InGaZnO₄ (amorphous, quench rate = 3 K/ps), O atom (bonded to 3 Ga; 2.80 Å from the defect) at an O vacancy holding one H (charge +1; as H on metal; the missing O was bonded to 2 Ga and 2 Zn; nearest metals Zn at 1.6 Å, Zn at 2.2 Å, Ga at 2.3 Å, Ga at 2.6 Å and Ga at 3.5 Å) by LAK on r2SCAN geometries (remark: such values missed their lab check; a learned potential made the glass) -> oxygen-17 quadrupolar coupling C_Q 5.72 MHz